{"compound": "α-cristobalite SiO2(101) with 4.9 single silanols per nm²", "system": "etch step (*NH)SiF2(CH3) + HF(g) + H2O(g) → *NH2 + H2O(g) + SiF3(CH3)(g) (HF breaking the last Si-N back bond, with H2O as the proton's relay), 1.63 nm² cell", "method": "HSE06-D3(BJ)//r²SCAN+rVV10 with a CCSD(T) cluster correction", "remark": "not checked against measurements", "co-adsorption energy of both molecules before reaction (negative if bound) [eV]": -1.21, "reaction energy (from the separated reactants to the separated products) [eV]": -0.48, "reaction energy (from the separated reactants to the adsorbed products, before desorption) [eV]": -1.28, "desorption energy of both gaseous products [eV]": 0.80}
{"compound": "Si0.5Ge0.5(100) with mixed Si-OH/Ge-H dimer termination, on alternate sides of the row", "system": "etch step (*Ge)(*GeH)(*Si)Si(OH) + HF(g) + HF(g) → (*Ge)(*GeH)(*Si)SiF + HF(g) + H2O(g) (HF replacing OH, with a second HF as the proton's relay), Si site with initial d(Si–O) = 1.66 Å, d(Si–Si) = 2.37 Å, d(Si–Ge) = 2.39, 2.46 Å, 1.22 nm² supercell", "method": "ωB97M-V//r²SCAN+rVV10 with a CCSD(T) cluster correction", "remark": "not checked against measurements; one random arrangement of the alloy", "co-adsorption energy of both molecules before reaction (negative if bound) [eV]": -0.99, "reaction energy (from the separated reactants to the separated products) [eV]": -0.38, "reaction energy (from the separated reactants to the adsorbed products, before desorption) [eV]": -1.18, "desorption energy of both gaseous products [eV]": 0.80}
{"compound": "Ge(111):H (1 H per top Ge)", "system": "etch step (*Ge)GeHF2 + HF(g) + H2O(g) → *GeH + GeHF3(g) + H2O(g) (HF breaking the last Ge-Ge back bond, with H2O as the proton's relay), 1.25 nm² surface cell", "method": "HSE06-D3(BJ)//r²SCAN+rVV10", "remark": "not checked against measurements", "co-adsorption energy of both molecules before reaction (negative if bound) [eV]": -0.84, "reaction energy (from the separated reactants to the separated products) [eV]": 0.25, "reaction energy (from the separated reactants to the adsorbed products, before desorption) [eV]": -0.17, "desorption energy of both gaseous products [eV]": 0.42}
{"compound": "Si(111):Br (1 Br per top Si)", "system": "etch step (*Si)3SiBr + H2O(g) + H2O(g) → (*Si)3Si(OH) + HBr(g) + H2O(g) (H2O replacing Br, with a second H2O as the proton's relay), 1.15 nm² surface cell", "method": "r²SCAN+rVV10", "remark": "not checked against measurements", "co-adsorption energy of both molecules before reaction (negative if bound) [eV]": -0.54, "reaction energy (from the separated reactants to the separated products) [eV]": 0.06, "reaction energy (from the separated reactants to the adsorbed products, before desorption) [eV]": -0.76, "desorption energy of both gaseous products [eV]": 0.82}